Simulation summary

Sr5Bi3H (I4/mcm) by r²SCAN + spin-orbit coupling → spin-splitting energy ΔE (VB) 0.00 meV, spin-splitting parameter α of the valence band 0.00 eV Å, conduction-band spin splitting 0.00 meV, spin-splitting coefficient α for conduction electrons 0.00 eV Å
trigonal K2RhO2F (P-3m1) by r²SCAN + spin-orbit coupling → spin-splitting energy ΔE (VB) 0.00 meV, spin-splitting parameter α of the valence band 0.00 eV Å, conduction-band spin splitting 0.00 meV, spin-splitting coefficient α for conduction electrons 0.00 eV Å
monoclinic RbAg3SeS (C2/m) by r²SCAN + spin-orbit coupling → spin-splitting energy ΔE (VB) 0.00 meV, spin-splitting parameter α of the valence band 0.00 eV Å, conduction-band spin splitting 0.00 meV, spin-splitting coefficient α for conduction electrons 0.00 eV Å
tetragonal ScMoO4Cl (P4/nmm) by r²SCAN + spin-orbit coupling → spin-splitting energy ΔE (VB) 0.00 meV, spin-splitting parameter α of the valence band 0.00 eV Å, conduction-band spin splitting 0.00 meV, spin-splitting coefficient α for conduction electrons 0.00 eV Å
RaAtF (P4/nmm) by r²SCAN + spin-orbit coupling → spin-splitting energy ΔE (VB) 0.00 meV, spin-splitting parameter α of the valence band 0.00 eV Å, conduction-band spin splitting 0.00 meV, spin-splitting coefficient α for conduction electrons 0.00 eV Å
hexagonal BaSnSeS (P6_3mc) by r²SCAN + spin-orbit coupling → spin-splitting energy ΔE (VB) 5 meV, conduction-band spin splitting 0.00 meV
orthorhombic BiGa(SeO3)3 (P2_12_12_1) by r²SCAN + spin-orbit coupling → spin-splitting energy ΔE (VB) 4 meV, spin-splitting parameter α of the valence band 0.05 eV Å, conduction-band spin splitting 34 meV
tetragonal NaBiF4 (P4/mmm) by r²SCAN + spin-orbit coupling → spin-splitting energy ΔE (VB) 0.00 meV, spin-splitting parameter α of the valence band 0.00 eV Å, conduction-band spin splitting 0.00 meV, spin-splitting coefficient α for conduction electrons 0.00 eV Å